Calculated properties

BaPbMgF6 (Cmcm)
functional: LDA
remark: doubtful: it includes the strain energy of another functional's geometry
energy of mixing from Ba2MgF6 and Pb2MgF6 in the I4/mmm structure: -13.33 meV/atom